MgAg2Zn [P4/mmm]
functional: r²SCAN
interband ε_2 at 3 eV: 7.8
interband ε_2 at 5 eV: 2.7

Y2MgCu2 [Cmmm]
functional: r²SCAN
interband ε_2 at 0.5 eV: 84
interband ε_2 at 0.75 eV: 62
interband ε_2 at 1 eV: 34
interband ε_2 at 1.25 eV: 21
interband ε_2 at 1.5 eV: 15
interband ε_2 at 2 eV: 12

orthorhombic PdSn
functional: r²SCAN
interband ε_2 at 3 eV: 12
interband ε_2 at 5 eV: 7.7

MgIn6Ga2 [Immm]
functional: r²SCAN
interband ε_2 at 0.5 eV: 192
interband ε_2 at 0.75 eV: 103
interband ε_2 at 1 eV: 65
interband ε_2 at 1.25 eV: 55
interband ε_2 at 1.5 eV: 36
interband ε_2 at 2 eV: 17

Cu2TiSn [P4/mmm]
functional: r²SCAN
interband ε_2 at 0.5 eV: 91
interband ε_2 at 0.75 eV: 55
interband ε_2 at 1 eV: 38
interband ε_2 at 1.25 eV: 23
interband ε_2 at 1.5 eV: 17
interband ε_2 at 2 eV: 13

BaPt2SnBi [P21/m]
functional: r²SCAN+rVV10
interband ε_2 at 3 eV: 9.0
interband ε_2 at 5 eV: 7.6

Y5AgAl2 [I4/mcm]
functional: r²SCAN
interband ε_2 at 0.5 eV: 92
interband ε_2 at 0.75 eV: 48
interband ε_2 at 1 eV: 39
interband ε_2 at 1.25 eV: 33
interband ε_2 at 1.5 eV: 22
interband ε_2 at 2 eV: 9.2

Ca2HfTaAs4 [P2/m]
functional: r²SCAN
interband ε_2 at 0.5 eV: 10
interband ε_2 at 0.75 eV: 11
interband ε_2 at 1 eV: 13
interband ε_2 at 1.25 eV: 13
interband ε_2 at 1.5 eV: 12
interband ε_2 at 2 eV: 8.8